Simulation summary

At the r2SCAN+U shifted to the HSE06 gap level, InFeCsF₆ [C2, No. 5] shows a n∞ of 1.44, an ion-clamped dielectric constant of 2.08, a RI at 589 nm of 1.45, a static electronic birefringence of 0.011, a birefringence value (Δn) at λ = 589 nm of 0.012 and an Abbe no. of 61.